r²SCAN predicts that CaLaPt10Sb2 in R-3 has a real permittivity ε′ at 633 nm of 0.00 and an imaginary part of the dielectric function at 633 nm of 26.
HSE06 predicts that Cr2PaMoO8 in C2 has a largest unsigned sphere-projected magnetic moment among chromium sites of 2.43 μB and a largest unsigned sphere-projected magnetic moment among molybdenum sites of 0.62 μB.
r²SCAN gives Ni2Nb9S6 in P-62m a maximum ρλ over the transport axes of 126 ×10⁻¹⁶ Ω m².
r2SCAN shifted to the HSE06 gap gives NpPO4 in P21/c a n(0) of 1.82, an ε_∞ of 3.33, a refractive index at 589 nm of 1.85, a long-wavelength birefringence of 0.027, a birefringence Δn at 589 nm of 0.028 and a V_d of 51.
r²SCAN predicts that La2Ni5Cu12 in R-3m has a spontaneous magnetization of 0.041 T and a spin polarization of the density of states at the Fermi level of -10 %.
r²SCAN gives KCeCu2P2 in P-3m1 a centroid of the occupied Cu 3d PDOS (E_F = 0) of -3.27 eV, a P 3p electron count per atom (filled states) of 4.2 and a centroid of the occupied P 3p PDOS (E_F = 0) of -3.03 eV.
r²SCAN gives Nb4InC2N in P-6m2 a rigidity modulus of 125 GPa, a Young's modulus of 312 GPa, a Poisson coefficient of 0.25, a crystal density of 8.04 g cm⁻³, a bulk modulus under hydrostatic loading of 210 GPa and an A^U of 0.05.
r²SCAN predicts that Mg4Pd2InGa in P-6m2 has a volume-normalized absorption cross section of a small nanosphere in water (400–700 nm) of 17 μm²/μm³ and a volume-normalized absorption cross section of a small nanosphere in water (700–1350 nm) of 5.4 μm²/μm³.
r2SCAN+rVV10 predicts that ZnSnBr4 in C2/c has a volume per atom of 31.7 Å3/atom.
r²SCAN predicts that Ba2Mg4In3Al in P-4m2 has a V_zz at the Ba nucleus of 2.90 ×10²¹ V/m², an asymmetry parameter η of the Ba EFG tensor of 0.05, a Ba quadrupolar coupling constant C_Q (absolute value) of 16.6 MHz, a highest nuclear quadrupole resonance frequency of barium of 8.29 MHz, a V_zz at the Al nucleus of -2.21 ×10²¹ V/m² and an asymmetry parameter η of the Al EFG tensor of 0.00.
HSE06 gives NaGe2N3 in Cmc21 a computed smallest direct band-gap energy E_g,dir of 4.13 eV and a computed band gap with SOC of 4.00 eV.
r²SCAN predicts that Rh2PdZn4 in I4/mmm has an unscreened free-electron (Drude) plasma energy of 4.26 eV, a smallest eigenvalue of the unscreened plasma frequency tensor of 3.65 eV, a lowest volume plasmon energy E_p of 12.87 eV, a localised surface plasmon Q factor (−ε_1/ε_2) for 633 nm light of 0.09, a solar absorptance at zero transmittance of 42 % and a visible light transmittance of a 10 nm film of 24 %.